Computed values

We ran HSE06 (relaxed in HSE06) on interstitial H in amorphous InGaZnO4 (168-atom sample no. 5, Fermi level at the conduction band minimum, against ½H2) (remark: a learned potential made the glass; not checked against measurements; includes a lasting rearrangement of the glass) and found that its formation energy at the most stable site (charge -1, as a hydroxyl beside two trapped electrons) is -0.54 eV.